CuZrGe2 [P4/nmm], (112)-oriented surface | r2SCAN meta-GGA | work function: 4.46 eV
CdRh2Zr [Fm-3m], (210)-oriented surface | r2SCAN meta-GGA | work function: 3.90 eV
InZnIr [Pnma], (210)-oriented surface | r2SCAN meta-GGA | work function: 4.41 eV
GaNi5Fe2 [P4/mmm], (113)-oriented surface | r2SCAN meta-GGA | work function: 4.71 eV
Al5Mn2Sc [I4/mmm], (114)-oriented surface | r2SCAN meta-GGA | work function: 4.32 eV
Fe3TmSi2 [Pmmn], (101)-oriented surface | r2SCAN meta-GGA | work function: 3.49 eV
WV2O6 [P4_2/mnm], (110)-oriented surface | r2SCAN meta-GGA | work function: 5.05 eV
InAuZr6 [Pm-3], (111)-oriented surface | r2SCAN meta-GGA | work function: 3.48 eV
AgY2Se [Cmcm], (101)-oriented surface | r2SCAN meta-GGA | work function: 3.16 eV
Sc5O6 [C2/m], (11-1)-oriented surface | r2SCAN meta-GGA | work function: 2.96 eV
TlK [P6_3/mmc], (0001)-oriented surface | r²SCAN+rVV10 | work function: 1.55 eV
Pt2Ni3Fe3 [Pmmm], (111)-oriented surface | r2SCAN meta-GGA | work function: 4.60 eV